First-principles data

Formula; Space group; Case; Method; Remark; Result
NH2- and NH-covered beta-phase Si3N4(0001) (6.0 and 6.0 per nm², respectively); -; "F atom (bonded to Cl; accepting an H bond from N; one of 3 alike) of intact adsorbed ClF3, surface coverage 0.67 nm⁻²"; r2SCAN on r2SCAN+rVV10 geometries; "at best metastable, as a reacted form is lower; less sure, as electrons probably drifted into a level that the hole pulls down"; "Bader charge on F in the core-hole state, including the charge of the hole 0.04 e; screening electrons gained by the adsorbate with the core hole (Bader count, which overstates charge transfer) 0.22"
monoclinic Ga2O3; -; point defect As_O, charge 0, spin 1/2, on the O site with 3 Ga at a mean 1.91 Å, about Cs symmetry, nucleus: Ga with 5 O at 1.94 to 2.17 Å and 1 As at 2.34 Å, 2.34 Å from the atom with the most spin, mean of 2 alike; DD-PBE0 on HSE06 geometries; "this charge is never the stable one; the isotropic part lacks core polarization"; "isotropic hf interaction constant a of ⁶⁹Ga 82.4 MHz; axial hyperfine coupling constant b of ⁶⁹Ga (with A∥ = a + 2b) 7.46 MHz"
an antiparallel bilayer of SnS2 on ZrS2 in AbC AcB stacking; -; sites lettered from the bottom, anions in capitals, strained to a common lattice; r2SCAN+rVV10; not checked against measurements; theoretical VBM–CBM gap 1.5 eV
bare Rh(111); -; "Si atom (in SiH; bonded to H, and to 3 Rh of the surface) of reacted SiH3 (split into SiH (on Rh) and 2 × H (on Rh)), coverage 1.01 per nm²"; PBEsol ΔSCF on r2SCAN+rVV10 geometries; "its lab check passed, but had no case like this; other products may be lower"; binding energy E_b of the silicon 2p3/2 level with respect to the Fermi energy after calibration to one experimental line 99.23 eV
Si-centred dangling bond with O₂Si back-bonds near the interface of SiO2 on Si(001), model #2; -; 0.9 Å into the amorphous SiO2 from interface 1, total charge 0, reaction: Si• + NH3 → Si-NH2 + H; r2SCAN; "one path at one site in one model; the bonds that change differ from those named; the released atom ends up bonded, not free; not checked against measurements"; energy of the transition state with respect to the neutral dangling bond plus free NH3 0.52 eV
Mg adatom on a free-standing 1H-MoSe2 monolayer with a V_Se2 column vacancy (top and bottom Se of the same column missing); -; -; r2SCAN+rVV10; this method missed its lab check; "depth of the deepest binding site below the free-atom energy (positive if bound) 1.46 eV; energy of the transition state for crossing the sheet, with the free atom as zero 0.76 eV; adsorption energy at the most stable site relative to bulk Mg, negative if more stable than the bulk 0.35 eV; energy at the through-sheet saddle point with respect to bulk magnesium 2.58 eV; relative energy of the deepest site (zero: adatom on pristine sheet) -1.03 eV; E_TS for penetration vs. adatom on the pristine sheet 1.19 eV"
InMe3 adsorbed on bare Si(100), with buckled dimers (p(2×2)); -; not dissociated, surface concentration 0.85E14 cm-2; ωB97M-V//r2SCAN+rVV10; "the same calculation in r2SCAN+rVV10 missed its lab check; at best metastable, as a reacted form is lower in r2SCAN+rVV10"; E_ads (negative for stable adsorption) -0.67 eV
stepped Si(001)-2x1:H surface, SB steps, no rebonding at the edge; -; reaction Cl(g) + H* → HCl(g) (abstraction by a radical) at a surface Si atom at a step's edge, surface supercell of 4.73 nm²; rev-vdW-DF2//r2SCAN+rVV10; "r2SCAN+rVV10 missed its lab check on barriers; a barrierless path may exist; an electron probably moves on adsorption; other bonds change too; the surface has already gained unpaired spins"; activation energy from the adsorbed state 0.88 eV
H/Si(001)-(2×1) surface subjected to −3.0% in-plane biaxial strain; -; neutral Sn atom on Si's site, simulation cell of area 2.22 nm²; r2SCAN+rVV10; -; "mean length of the Sn atom's bonds to the host (in the top atomic layer) 2.56 Å; mean length of the Sn atom's bonds to the host (in the second atomic layer) 2.54 Å; mean length of the Sn atom's bonds to the host (in the third atomic layer (between the dimer rows)) 2.52 Å; mean length of the Sn atom's bonds to the host (in the third atomic layer (under a dimer row)) 2.52 Å; mean length of the Sn atom's bonds to the host (in the fourth atomic layer (between the dimer rows)) 2.52 Å; mean length of the Sn atom's bonds to the host (in the fourth atomic layer (under a dimer row)) 2.49 Å"
Ga dangling bond with two As and one O back-bond near the Al2O3/Ga-terminated GaAs(001) interface; -; 0.5 Å into the GaAs from interface 2, the lower cation-terminated (001) face of GaAs against Al2O3, total charge +1, reaction: Ga-H + H on an anion → bare Ga + H2; HISS; "one path at one site in one model; not checked against measurements"; "activation energy of the forward reaction 1.03 eV; reverse activation energy 0.26 eV; reaction energy 0.77 eV"
polar Pca2₁ Hf0.5Zr0.5O2 with cation-site fractions of 12.5% Y and 12.5% Ta; -; no applied stress, one quasirandom Hf12Zr12Y4Ta4O64 supercell, single-domain homogeneous reversal, Pbcm-mediated, O crossing from one side of the cation planes to the other; PBEsol; not checked against measurements; "ferroelectric switching barrier 138.5 meV per formula unit; energy offset of the reversed-polarization state from the starting state, without dopant migration 0.0 meV per formula unit; c-axis spontaneous polarization, half the polarization change on switching 67.3 μC/cm2"
ferroelectric orthorhombic HfO2; -; point defect Si_i; HSE06; -; "nearest-neighbour Si–O distance, charge state +4 1.76 Å; nearest-neighbour Si–O distance, charge state +2 1.66 Å; nearest-neighbour Si–O distance, charge state 0 1.71 Å; nearest-neighbour Si–O distance, charge state -2 1.76 Å"
the gas-phase dissociative electron attachment e⁻ + AlH(NEtMe2) → Al(NEtMe2) + H⁻; -; -; ωB97M-V//ωB97X-D3(BJ); not checked against measurements; thermochemical threshold E_th(0 K) 2.46 eV
cubic BAs; F-43m; interstitial Cl, in the lowest form on its migration path; r2SCAN; not checked against measurements; "lowest principal elastic dipole moment at charge +1 and E_F = E_v (positive sign: defect expands the lattice) 8.5 eV; elastic dipole P_mid (intermediate eigenvalue, positive for outward expansion of the crystal), charge +1, E_F = VBM 12.0 eV; largest elastic dipole eigenvalue at charge +1, Fermi energy at the valence-band maximum (positive if the lattice expands) 44.3 eV"
otherwise H-passivated 4H-SiC(0001) surface with bilayer-high steps; -; "reaction GeH4(g) → GeH3* + H* (dissociative adsorption; GeH3 goes to the C atom and H to the Si atom) at an atom of a step's edge and a top atom bonded to it (bare C and bare Si), surface supercell of 2.62 nm²"; transition-state theory on HSE06-D3(BJ)//r2SCAN+rVV10; r2SCAN+rVV10 missed its lab check on barriers; "lg(r/s⁻¹) per free surface site, gas → TS, 1 Torr, 1100 °C 3.7; lg(r/s⁻¹) per free surface site, gas → TS, 1 Torr, 1350 °C 3.6; lg(r/s⁻¹) per free surface site, gas → TS, 1 Torr, 1600 °C 3.5; log10 of the rate coefficient in s⁻¹ for crossing the barrier out of the adsorbed state at 1100 °C 10.9; log10 of the rate coefficient in s⁻¹ for crossing the barrier out of the adsorbed state at 1350 °C 11.0; log10 of the rate coefficient in s⁻¹ for crossing the barrier out of the adsorbed state at 1600 °C 11.1"
amorphous indium zinc oxide with an atomic In:Zn ratio of 1:5; -; Zn atom (bonded to 4 O at 1.92 to 2.15 Å), quenched, defect-free, sample ID 1; HSE06 on r2SCAN geometries; "such values missed their lab check; a learned potential made the glass"; ⁶⁷Zn C_Q 20.8 MHz
InGaZnO4 (amorphous); -; O atom (bonded to 1 In and 3 Zn at 1.87 to 2.18 Å), quenched, defect-free, sample ID 4; r2SCAN; "such values missed their lab check; a learned potential made the glass; the sign means little, as η is near 1"; "NQCC C_Q for ¹⁷O -2.34 MHz; asymmetry parameter η of the electric field gradient tensor 0.90"
isolated neutral P–Rb atom pair; -; lowest-energy state found, with respect to the isolated atoms; scalar-relativistic r2SCAN; not checked against measurements; "energy relative to the separated atoms at R = 0.5 Å 1129.5 eV; energy relative to the separated atoms at R = 0.6 Å 635.4 eV; energy relative to the separated atoms at R = 0.7 Å 387.6 eV; energy relative to the separated atoms at R = 0.8 Å 254.0 eV; energy relative to the separated atoms at R = 0.9 Å 173.5 eV; energy relative to the separated atoms at R = 1 Å 117.6 eV"
clean (110) facet of Mo; -; "reaction Ru(EtCp)2 → C14H17Ru* + H* (by C-H scission; Ru(EtCp)2 = bis(ethylcyclopentadienyl)ruthenium) at a full inhibitor layer of pyridine (bound by pyridine → C5H4N* + ½ H2; 4.6 per nm²), supercell area of 1.54 nm²"; r2SCAN+rVV10; the inhibitors move aside, over an unknown barrier; "Bader charge of the reacting Mo atom at the transition state 0.27 e; Bader charge of the reacting C atom at the transition state -0.25 e; Bader charge of the reacting H atom at the transition state -0.17 e"
ReH + O⁻ channel of DEA to gaseous Re(O)H; -; -; PBE0-D3(BJ)//ωB97X-D3(BJ); "not checked against measurements; includes a large, rough spin-orbit shift; a ground state's spin is unsure"; thermochemical threshold E_th(0 K) 4.95 eV
the aqueous cleavage of the Si-O bond of Si(OH)2-O in the ring Si(OH)2O(Si(OH)2O)2 (a cluster model of strained SiO2) by HF with H3O⁺; -; 3 further explicit waters, etchant at 1 mol/L, its parts already together, associative path; r2SCAN-D4/SMD//B3LYP-D4; this method missed its lab check; "Gibbs free energy of association of the separated reactants into the reactant complex at 25 °C 14.9 kJ/mol; G(TS1) − G(separated reactants) for Si–F bond formation with H transfer at 25 °C 45.0 kJ/mol; Gibbs free energy of the first intermediate (adduct) relative to the separated reactants at 25 °C 29.0 kJ/mol; Gibbs energy ΔG of the 2nd intermediate (addition complex) relative to the infinitely separated reactants at 25 °C 34.7 kJ/mol; free energy at 25 °C of the third activated complex (cleavage of the Si-O bond) with the separated reactants taken as zero 36.8 kJ/mol; Gibbs energy ΔG of the post-reactive complex relative to the reactants at infinite separation (25 °C) -5.5 kJ/mol"
bimolecular gas-phase exchange WF6 + BH3 → WHF5 + BH2F; -; -; ωB97M-V//ωB97X-D3(BJ) (ωB97X-V for some structures); not checked against measurements; TS enthalpy at 298 K relative to separated reactants (singlet pathway, step 2 of 2) 18.8 kJ/mol
Al3Sc; Pm-3m, cubic; point defect Ti_Sc; r2SCAN; -; "point-defect relaxation volume from a 216-site supercell calculation -7.1 Å³; shortest defect–Al distance 2.85 Å; QTAIM charge of the Ti defect atom 0.94 e"
Ba-doped m-Hf0.5Zr0.5O2 (P21/c), 3.12 cat% Ba, with 1.56% compensating O vacancies; -; +3% biaxial strain relative to the polar phase's (001) plane, lowest-energy orientation for this phase, one Zr16Hf15BaO63 SQS cell; LDA; not checked against measurements; "average clamped static dielectric constant 19.1; static out-of-plane κ at fixed strain, long and twofold axes in the film plane 20.9; average high-frequency dielectric constant ε_∞ 5.10; smallest principal value of ε_r^S (static) 16.3; intermediate principal clamped static permittivity ε^S 20.0; largest principal static ε_r at constant strain 20.9"
fluorinated α-Al2O3(0001), with 15.3 F per nm²; -; reaction Al* + F* + Hdmae(g) → Al(dmae)* + HF(g) (dmae = 2-dimethylaminoethoxide) at a top Al atom (originally bonded to 3 O and 3 F), 1.37 nm² cell; r2SCAN+rVV10; not checked against measurements; reaction energy for uptake of the ligand 0.09 eV
AlN(10-10) with 1 ML NH2 atop surface Al and 1 ML H atop surface N (one per site); -; band of the symmetric C-H stretch of CH3 bonded to N (one mode per cell) at the reacting site after the step N-H* + Hf(NEtMe)4 → N-Hf(NEtMe)3* + HNEtMe, simulation cell of 0.9 nm²; rev-vdW-DF2; the product may have lower forms; average interatomic distance in the bonds that stretch 1.114 Å
alpha-quartz SiO2; P3221, trigonal; point defect F_O, most favourable atomic arrangement for each defect charge; HSE06; not checked against measurements; "relaxation volume in charge state +1 with the Fermi level at the valence band maximum -3.1 Å³; relaxation volume for q = +1, E_F at the CBM 13.7 Å³; change in formation energy per unit tensile biaxial strain in the (001) plane for charge state +1 with the Fermi level at the valence band maximum 17 meV/%; rate of change of the formation energy with uniaxial-stress tensile strain along [100], q = +1, Fermi energy at the valence band edge, lowest value over orientations 5 meV/%; upper limit over orientations of the formation energy vs. tensile strain slope, uniaxial stress along [100], charge +1, Fermi energy at the valence band edge 14 meV/%"
one Li atom on a free-standing trigonal-prismatic (1H) WS2 monolayer missing two adjacent S atoms from its upper face; -; adsorption site on approach from below; r2SCAN+rVV10; -; "Bader effective charge of Li, positive for electron loss 0.91 e; Hirshfeld magnetic moment of Li 0.00 μ_B; total magnetisation 1 μ_B; distance of closest approach between Li and S atoms 2.37 Å; distance of closest approach between Li and W atoms 3.03 Å"
isolated neutral He–B atom pair; -; lowest-energy spin-unrestricted solution found; scalar-relativistic r2SCAN; -; "⟨S²⟩ value at R = 0.6 Å 3.75; ⟨S²⟩ value at R = 0.7 Å 3.75; ⟨S²⟩ value at R = 0.8 Å 3.75; ⟨S²⟩ value at R = 0.9 Å 3.75; ⟨S²⟩ value at R = 1 Å 0.76; ⟨S²⟩ value at R = 1.1 Å 0.76"
Al; Fm-3m, cubic; 1/2⟨110⟩ dislocation with an angle of 60° between its Burgers vector and line direction, slip vector 1/2⟨110⟩ on (111), line sense along ⟨110⟩, dipole configuration with 24 Å between the two cores; PBEsol; "not checked against measurements; the shear moduli aren't converged; includes a splitting whose width the cell sets"; E_c at r_0 = b 0.077 eV/Å
phi-AgIn2; -; geometry optimized at the r²SCAN level; r2SCAN + Boltzmann transport with a constant mean free path; "this method missed its lab check; the mean Hall coefficient's sign depends on the scattering that is assumed; the bands' parts of the mean Hall coefficient nearly cancel, so unequal scattering could change even its sign"; "ordinary low-field Hall coefficient R_H for B ∥ a at 295 K (negative for electrons) 0.712 ×10⁻¹⁰ m³/C; low-field ordinary R_H (295 K, H ∥ c) -0.400 ×10⁻¹⁰ m³/C; orientation-averaged normal Hall coefficient at 295 K (low field, negative for n-type conduction) 0.341 ×10⁻¹⁰ m³/C"
GaAs; F-43m, cubic; ordered C-for-Ga substitution (1 per 8 Ga sites), neutral Ga7CAs8 supercell, space group F-43m, uniaxial tension along [111], all other stress components relaxed; r2SCAN; "the structure may change to another form before the highest stress; run without spin, though a magnetic state lies lower at the highest stress"; "smallest carbon–arsenic separation at maximum stress between atoms that were neighbours at zero strain 1.97 Å; maximum C–As bond length at peak stress (bonds as defined in the unstrained crystal) 4.02 Å; smallest gallium–arsenic separation at maximum stress between atoms that were neighbours at zero strain 2.36 Å; maximum Ga–As bond length at peak stress (bonds as defined in the unstrained crystal) 2.96 Å"